When IrCo in R-3m (-2.4% biaxial strain in the (11-20) plane) is calculated with DFT (PBE), the electronic DOS in a window of about ±0.4 eV centered on the Fermi energy is 1.241 states/eV per atom and the maximum local spin moment is 1.385 μB.

When Mo3TiSe4Te4 in P3m1 ((0001) biaxial strain, ε = -2%) is calculated with PBE+D3(BJ), the electronic DOS in a window of about ±0.4 eV centered on the Fermi energy is 0.340 states/eV per atom, the strain energy Es is 9.763 meV/atom and the mean biaxial stress (tension positive) is -3.438 GPa.

When WAsI in Pm (-4.5% biaxial strain in the (001) plane, other dimensions held) is calculated with rev-vdW-DF2, the electronic DOS in a window of about ±0.4 eV centered on the Fermi energy is 0.489 states/eV per atom, the strain energy Es is 54.96 meV/atom and the mean biaxial stress (tension positive) is -9.500 GPa.

We ran r²SCAN+D3(BJ) on CuO2 in Fd-3m and found that its electronic DOS in a window of about ±0.4 eV centered on the Fermi energy is 0.628 states/eV per atom, its electron spin polarization in an energy window around EF is 73.10 % and its maximum local spin moment is 0.347 μB.

We ran DFT (PBE) on WNbAlN3 (tungsten niobium aluminum nitride) in P-62c and found that its electronic DOS in a window of about ±0.4 eV centered on the Fermi energy is 0.263 states/eV per atom and its relative energy vs. P-6 ordering is 2.555 meV/atom.

We ran DFT (PBE) on Ta4NbWCN5 in Pm (+2.25% uniaxial strain along [010]) and found that its electronic DOS in a window of about ±0.4 eV centered on the Fermi energy is 0.157 states/eV per atom, its strain energy Es is 10.35 meV/atom and its axial stress under uniaxial loading (tensile positive) is 12.64 GPa.

When TaNbW2O8 (tantalum niobium tungsten oxide) in Pm (uniaxial ε_[001] = +3%, ε⊥ = 0) is calculated with revPBE, the electronic DOS in a window of about ±0.4 eV centered on the Fermi energy is 0.391 states/eV per atom.

When InB5N5P in P3m1 is calculated with DFT (r2SCAN), the electronic DOS in a window of about ±0.4 eV centered on the Fermi energy is 0.265 states/eV per atom.